Computed values

Formula  Case  Functional  Wiberg bond index of the Mo–O bond to the leaving group  Intrinsic atomic orbital partial charge on the central molybdenum atom [e]  Leaving O atom charge (IAO) [e]
third transition state (TS3) on the pathway in which HF2⁻ attacks MoO2(OH)-OMoO2OH (a cluster representing MoO3) in water and cleaves its Mo–O bond  2 further explicit waters, etchant at 1 mol/L, a path on which the metal first binds the new group; at this point: H transfer  ωB97M-V/SMD//B3LYP-D4  0.50  1.97  -0.84
second reaction intermediate (IM2) in the aqueous-phase Mo–O scission of the MoO3 model cluster MoO2(OH)-OMoO2OH by H3PO4  2 further explicit waters, etchant at 1 mol/L, a path on which the metal first binds the new group; at this point: with the bond whole and a new group other than water on the metal  ωB97M-V/SMD//B3LYP-D4  0.37  1.90  -0.80
second activated complex formed when an aqueous H2PO4⁻ ion cleaves the molybdenum–oxygen bond of the MoO3 model compound MoO2(OH)-OMoO2OH  3 further explicit waters, etchant at 1 mol/L, a path on which the metal first binds the new group; at this point: H transfer  ωB97M-V/SMD//B3LYP-D4  0.27  1.89  -0.87